- Y2CF2 (P-3m1, no. 164): DFT (r2SCAN) nearest-neighbour Y–F distance 2.38 angstrom, nearest-neighbour Y–C distance 2.51 angstrom
- 6H-perovskite Ba3TmRu2O9: DFT (r2SCAN) (remark: without LO-TO splitting) highest phonon wavenumber at q = 0 (without LO–TO splitting) 795 cm-1